tetragonal ordered Hf0.5Ti0.5O2 (space group P-421m) / PBEsol / atomic volume 11.4 Å3/atom
tetragonal In2NSb (space group P-4m2), As_N center, 1/8 substitution / optB88-vdW (remark: doubtful: it includes the strain energy of another functional's geometry) / ΔE_sub -1.22 eV